First-principles data

When InTi₄N₃ (P6₃/mmc) is calculated with DFT-r2SCAN, the frequency of the highest optical mode at q = 0 neglecting LO–TO splitting is 594 cm⁻¹.